Q: What does r2SCAN with HSE06 band edges + a polaron self-interaction correction give for a Zn-on-Al substitution in Al7InN8 in Cm (ordered alloy, 4-fold N-coordinated 4b site, mean host bond length 1.90 Å, μ(Zn) = -0.03 eV and μ(Al) = -3.06 eV with respect to the elements) (remark: not checked against measurements)?
A: The formation energy at the VBM for charge state 0 is 1.52 eV.

Task: estimate the r2SCAN with HSE06 band edges result for C on Sc's site in ScAl7N8 in Cm (an ordered alloy, in the growth that favours it most, with chemical potentials relative to the elements of 0 eV for C and -3.33 eV for Sc) (remark: the host itself is unstable; the chemical potentials are unsure; not checked against measurements).
Answer: formation energy at the VBM for charge state +1 0.22 eV, formation energy at the VBM for charge state 0 4.39 eV, formation energy at the VBM for charge state -1 8.62 eV and formation energy with the Fermi level at midgap 2.89 eV

Q: What does r2SCAN+rVV10 with HSE06 band edges + a hydrogenic model with r2SCAN's band mass give for an As-on-S substitution in tungstenite (S2W) in P63/mmc (under the most favourable growth conditions for the dopant, Δμ_As = 0 eV and Δμ_S = -1.23 eV relative to the elemental phases) (remark: not checked against measurements)?
A: The formation energy at the VBM for charge state 0 is 0.93 eV.

Task: estimate the r2SCAN with HSE06 band edges result for a Pb-on-C substitution in 4H-CSi (Wyckoff 2b site with 4 Si neighbours, mean distance 1.88 Å, under the most favourable growth conditions, Δμ_Pb = 0 eV and Δμ_C = -0.59 eV relative to the elemental phases) (remark: not converged with the cell's size; an unsure finite-size correction; not checked against measurements).
Answer: formation energy at the VBM for charge state +3 6.80 eV

Q: What does r2SCAN+rVV10 with HSE06 band edges give for I on Se's site in 2H-WSe2 in P63/mmc (in the growth that favours it most, with chemical potentials relative to the elements of -1.06 eV for I and -0.92 eV for Se) (remark: not checked against measurements)?
A: The formation energy at the VBM for charge state +1 is 1.43 eV, the formation energy at the VBM for charge state 0 is 2.62 eV and the formation energy with the Fermi level at midgap is 2.18 eV.

Q: What does r2SCAN with HSE06 band edges give for interstitial Fe in alpha-Si3N4 in P31c (in the growth that favours it most, with chemical potentials relative to the elements of 0 eV for Fe) (remark: a lower state may be missing; not checked against measurements)?
A: The formation energy at the VBM for charge state +2 is -1.68 eV, the formation energy at the VBM for charge state +1 is 0.12 eV, the formation energy at the VBM for charge state 0 is 4.84 eV, the formation energy at the VBM for charge state -1 is 9.78 eV, the formation energy at the VBM for charge state -2 is 14.46 eV and the formation energy at the VBM for charge state -3 is 19.73 eV.

Q: What does r2SCAN with HSE06 band edges give for an interstitial Ti atom in hexagonal La2O3 in P-3m1 (at the chemical-potential limit giving the lowest formation energy, Δμ(Ti) = -0.03 eV (elemental reference)) (remark: a lower state may be missing; not checked against measurements)?
A: The formation energy at the VBM for charge state +3 is -7.69 eV, the formation energy at the VBM for charge state +2 is -4.85 eV and the formation energy at the VBM for charge state +1 is -1.06 eV.

Task: estimate the r2SCAN with HSE06 band edges result for a W-on-Ti substitution in rutile O2Ti in P42/mnm (under the most favourable growth conditions for the dopant, Δμ_W = 0 eV and Δμ_Ti = -3.66 eV relative to the elemental phases) (remark: not checked against measurements).
Answer: formation energy at the VBM for charge state +2 -5.52 eV, formation energy at the VBM for charge state 0 0.25 eV and formation energy with the Fermi level at midgap -2.14 eV